First-principles data

With LAK on r2SCAN+rVV10 geometries, we obtain for Sn-doped 2H-MoSe2 (P63/mmc) with 4.17% of Mo sites substituted (6.7×10²⁰ cm⁻³) (non-SOC calculation, bulk layered phase, ordered array of charge-neutral dopants, undoped lattice constants from r2SCAN+rVV10) (remark: not checked against measurements) an energy of the conduction-band valley at fractional position 0.25 along the K→H line relative to the conduction-band minimum, undoped host of 0.172 eV, a doping-induced change in the energy of the electron valley at 0.25 along the K→H line above the conduction band edge of 0.064 eV and a depth of the K valence valley below the VBM, undoped host of 0.315 eV.
With r2SCAN on r2SCAN+rVV10 geometries, we obtain for Mn-doped 2H-MoSe2 (P63/mmc) with 4.17% of Mo sites substituted (6.7×10²⁰ cm⁻³) (bulk layered host, neutral dopants in periodic supercell geometry, lattice held at undoped r2SCAN+rVV10 values, site sym. mm2, w/o SOC) (remark: not checked against measurements; another form is close in energy, and other methods may prefer it) an energy of the conduction-band valley at fractional position 0.25 along the K→H line relative to the conduction-band minimum, undoped host of 0.179 eV, a doping-induced change in the energy of the electron valley at 0.25 along the K→H line above the conduction band edge of 0.020 eV and a depth of the K valence valley below the VBM, undoped host of 0.322 eV.